hexagonal gallium(III) nitride, Sn–Mg complex ($\mathrm{Sn_{Ga}}$–$\mathrm{Mg_{Ga}}$), charge 0, atom: Mg with 4 N at 2.01 to 2.06 Å, part of the defect by DFT (r2SCAN) -> QTAIM atomic charge of Mg in the ground state 1.62 e
uncovered (111) face of In$_2$O$_3$ in its bixbyite form, C atom (bonded to 3 H and C; C-C 1.51 Å) of intact adsorbed iPrOH, surface coverage 0.56 nm⁻² by r2SCAN ΔSCF on r2SCAN+rVV10 geometries (remark: not checked against measurements) -> core-level C 1s binding-energy shift (relative to C bonded to 3 H and C in gaseous iPrOH) -0.13 eV, initial-state part of the C 1s shift (relative to C bonded to 3 H and C in gaseous iPrOH) 1.19 eV, final-state (screening) part of the C 1s shift (relative to C bonded to 3 H and C in gaseous iPrOH) -1.32 eV